We ran r2SCAN on HSE06 geometries on Li on the Al site neighboring Sc on the Al site in wurtzite AlN (charge -1, spin 1/2, about Cs symmetry, nucleus: Li with 4 N at 1.95 to 2.29 Å, part of the defect, 2.29 Å from the atom with the most spin) and found that its ⁷Li Fermi contact coupling A_iso is -5.29 MHz, its axial component b of the ⁷Li hyperfine tensor (A∥ = A_iso + 2b) is 2.19 MHz, its ⁷Li quadrupolar coupling constant C_Q is -0.37 MHz and its Voronoi spin population of the atom is 0.016 electrons.
We ran PBEsol on HSE06 geometries on Li on the Ga site neighboring Si on the Ga site in alpha-GaN (charge +1, spin 1, about C1 symmetry, nucleus: Li with 4 N at 1.93 to 2.31 Å, part of the defect, 2.23 Å from the atom with the most spin) and found that its ⁷Li Fermi contact coupling A_iso is -4.85 MHz, its axial component b of the ⁷Li hyperfine tensor (A∥ = A_iso + 2b) is -0.80 MHz, its ⁷Li quadrupolar coupling constant C_Q is 0.30 MHz and its Voronoi spin population of the atom is 0.040 electrons.
We ran HSE06 on Be on Ga's site next to interstitial Li in β-Ga2O3 in C2/m (charge +1, spin 1/2, on the Ga site with 4 O at a mean 1.84 Å, about Cs symmetry, nucleus: Li with 4 O at 1.78 to 1.97 Å, 1 Be at 2.34 Å and 1 Ga at 2.36 Å, part of the defect, 1.97 Å from the atom with the most spin) and found that its ⁷Li Fermi contact coupling A_iso is -2.28 MHz, its axial component b of the ⁷Li hyperfine tensor (A∥ = A_iso + 2b) is 2.86 MHz, its ⁷Li quadrupolar coupling constant C_Q is -0.17 MHz, its Voronoi spin population of the atom is -0.003 electrons and its l = 1 component of the spin population in the atom's PAW sphere is -0.001 electrons.
When N on O's site next to interstitial Li in wurtzite ZnO in P63mc (charge +1, spin 1/2, about Cs symmetry, nucleus: Li with 3 O at 1.92 to 1.94 Å and 6 Zn at 2.38 to 2.48 Å, part of the defect, 2.45 Å from the atom with the most spin) is calculated with HSE06, the ⁷Li Fermi contact coupling A_iso is -1.90 MHz, the axial component b of the ⁷Li hyperfine tensor (A∥ = A_iso + 2b) is 1.52 MHz, the ⁷Li quadrupolar coupling constant C_Q is -0.16 MHz and the Voronoi spin population of the atom is 0.001 electrons.
When Hf on Si's site next to interstitial Li in alpha-quartz SiO2 in P3221 (charge 0, spin 1/2, about C2 symmetry, nucleus: Li with 4 O at 1.82 to 1.98 Å and 1 Si at 2.57 Å, part of the defect, 2.9 Å from the atom with the most spin) is calculated with r2SCAN on HSE06 geometries (remark: this charge is never the stable one), the ⁷Li Fermi contact coupling A_iso is 10.2 MHz, the axial component b of the ⁷Li hyperfine tensor (A∥ = A_iso + 2b) is 0.64 MHz, the ⁷Li quadrupolar coupling constant C_Q is -0.14 MHz and the Voronoi spin population of the atom is 0.008 electrons.
When In on the Hf site neighboring the Li interstitial in m-HfO2 (charge -1, spin 1/2, about C1 symmetry, nucleus: Li with 4 O at 1.88 to 1.96 Å, 1 In at 2.42 Å and 1 Hf at 2.53 Å, part of the defect, 2.53 Å from the atom with the most spin) is calculated with PBEsol on HSE06 geometries (remark: this charge is never the stable one), the ⁷Li Fermi contact coupling A_iso is -0.68 MHz, the axial component b of the ⁷Li hyperfine tensor (A∥ = A_iso + 2b) is 0.64 MHz, the ⁷Li quadrupolar coupling constant C_Q is -0.47 MHz and the Voronoi spin population of the atom is 0.013 electrons.